First-principles data

compound	symmetry	functional	result
GaCdZnNO2	#4	HSE	average distance between Zn and its 4 nearest neighbours 2.014 angstrom; average distance between Cd and its 4 nearest neighbours 2.238 angstrom
Ga2ZnPt3Zr3	#38	r²SCAN	average distance between Zn and its 4 nearest neighbours 2.655 angstrom